DFT results

Compound  Symmetry  System  Method  Remark  Result  experiment
ScZrTe  P4/nmm  (101) surface, 10.9 Å film  DFT (PBEsol)  -  density of states within about 0.2 eV of the Fermi level 1.164 states/eV per atom  -
Sr2PdGe2  C2/m  -  DFT (PBEsol)  -  formation energy -0.69 eV per atom  -
La3Au2Si4  C2/m  (010) surface, 8.5 Å film  BEEF-vdW  -  work function 3.66 eV  -
Ta5TiC5Si  Cm  neutral C interstitial, 36-atom cell, from the pure elements  DFT (PBEsol)  -  formation energy 1.39 eV  -
Ti5VPb2O  Cm  -  DFT (PBEsol)  -  volume 15.8 Å³ per atom  -
Pb4Sn2Se3Te3  P1  neutral Sn-on-Se antisite (site 1 of 3), 24-atom cell, from the pure elements  PET-OMAD-S (machine-learned potential)  -  formation energy 1.79 eV  -
Cu7Al  No. 225  neutral Cu-on-Al antisite defect, supercell of 32 atoms  HISS  -  density of states within about 0.4 eV of the Fermi level 0.213 states/eV per atom  -
ordered Zr0.25Ti0.75Te2  No. 166  -  r2SCAN+D3(BJ)  -  formation energy -0.86 eV per atom  -
GaAl2As3  P3m1  (11-20) surface, 6.0 Å film  PBEsol+D3  -  calculated smallest direct gap 0.494 eV  -
Cr2TiO4  No. 70  neutral vacancy on the Cr sublattice, supercell of 28 atoms  r2SCAN meta-GGA  -  net spin moment of the cell 2 μB; largest spin moment on one atom 3.114 μB  -
ordered In0.6Ga0.4P0.4Sb0.6  No. 5  substitutional Zn impurity at the Ga site, 1 out of 6  r2SCAN+rVV10  -  calculated widest gap near the Fermi level 0.595 eV; calculated gap between filled and empty levels 0.000 eV  -
UV2  No. 227  -  r2SCAN meta-GGA  -  lattice constant a 7.266 Å  -
RbTlBr3  No. 148  neutral vacancy on the Tl sublattice (site 1 of 2), supercell of 40 atoms  r2SCAN meta-GGA  -  calculated gap between filled and empty levels 0.000 eV  -
Ti2Sn2SSe7  P1  neutral Se vacancy (site 2 of 5), 36-atom cell, from the pure elements  r2SCAN+D3(BJ)  doubtful: it includes the strain energy of another functional's geometry  formation energy 0.31 eV  -
La2PdGa10  No. 139  -  vdW-DF3-opt1  -  density of states within about 0.4 eV of the Fermi level 0.303 states/eV per atom  -
BaHgAsF(100) slab  No. 129  film thickness 4.4 Å  SevenNet-0 (machine-learned potential)  -  surface energy 0.32 J/m²  -
ordered ScTa0.5Nb0.5Ge(001) slab  No. 115  film thickness 14.7 Å  r2SCAN meta-GGA  -  mean distance to the nearest neighbour 2.791 Å; distance between the film's outermost nuclei 12.33 Å; shortest distance between two atoms 2.774 Å  -
TiS3 (titanium trisulfide)  -  neutral S-on-Ti antisite defect in a sheet, supercell of 32 atoms  HSE06 hybrid DFT  doubtful  ionization energy 5.42 eV  -
KIrS2  No. 166  neutral vacancy on the K sublattice, supercell of 28 atoms  HSE06 hybrid DFT  -  calculated widest gap near the Fermi level 2.279 eV  -
Sr2Pd4P3  No. 119  substitutional Te impurity at the P site (4-fold site), 1 out of 15  r2SCAN meta-GGA  -  density of states within about 0.4 eV of the Fermi level 0.373 states/eV per atom  -
KIBr6  C2/m  neutral Br-on-I antisite, 40-atom cell, from the pure elements  optPBE-vdW  doubtful: it includes the strain energy of another functional's geometry  formation energy 0.41 eV  -
Li2ZnGeSe4  No. 7  substitutional Cd impurity at the Li site (site 1 of 2), 1 out of 8  DFT (PBEsol)  -  substitution energy 1.89 eV  -
ZrMnRh2  No. 123  neutral vacancy on the Zr sublattice, pure-element reservoirs, 32-atom supercell  r2SCAN+rVV10  not the ground state; doubtful: it includes the strain energy of another functional's geometry  formation energy 4.13 eV  -
Ca4PdIn  C2/c  (110) surface, 14.5 Å film  HSE06 hybrid DFT  -  density of states within about 0.2 eV of the Fermi level 0.497 states/eV per atom  -
Mg2NiBr6  No. 12  -  r2SCAN+rVV10  -  largest spin moment on one atom 1.552 μB  -
ordered Cd0.5Hg0.5Se(010) slab  No. 8  film thickness 4.3 Å  HSE06 hybrid DFT  -  calculated band gap 2.25 eV  -
Ga2Al(001) slab  No. 123  film thickness 6.1 Å  r2SCAN meta-GGA  -  mean distance to the nearest neighbour 2.827 Å; distance between the film's outermost nuclei 3.826 Å; shortest distance between two atoms 2.827 Å  -
Y10Ga3As3  P-62m  -  r2SCAN meta-GGA  -  density of states within about 0.4 eV of the Fermi level 0.606 states/eV per atom  -
Ag2HgSiS4  No. 31  substitutional Cu impurity at the Hg site, 1 out of 4  r2SCAN+D3(BJ)-ATM  -  calculated widest gap near the Fermi level 1.109 eV; calculated gap between filled and empty levels 0.000 eV  -
c-zirconium(IV) nitride  No. 220  substitutional Pb impurity at the Zr site, 1 out of 12  TASK  -  calculated widest gap near the Fermi level 0.845 eV; calculated gap between filled and empty levels 0.845 eV  undoped Zr3N4 (cubic (c-Zr3N4), I-43d): band gap = 1.6 eV
TaS2 (tantalum disulfide)  No. 166  substitutional Ru impurity at the Ta site, 25% Ru substitution  optB86b-vdW  -  density of states within about 0.4 eV of the Fermi level 0.593 states/eV per atom; spin polarisation near the Fermi level -5.75 %; net spin moment of the cell 1.541 μB; largest spin moment on one atom 1.089 μB  -
Fr2HgF6  No. 225  neutral vacancy on the F sublattice, pure-element reservoirs, 36-atom supercell  r2SCAN meta-GGA  -  formation energy 0.56 eV  -